Simulation summary

Task: estimate the ωB97X-D3(BJ) result for the gas-phase abstraction Sc(N(CH3)2)3 + CH3 → Sc(CH3NCH2)(N(CH3)2)2 + CH4.
Answer: Hirshfeld charge on the Sc in the first product 0.60 e, C-H distance (new bond in the second product) 1.10 Å, C-H Mayer bond order (new bond in the second product) 1.00 and Hirshfeld charge on the C in the second product -0.17 e